[r2SCAN+rVV10] non-crystalline Al18.6Si18.6O58.4N4.4 (remark: a learned potential made the glass): harmonic phonon specific heat at 500 K = 0.990 kJ/(kg K), harmonic phonon specific heat at 600 K = 1.05 kJ/(kg K)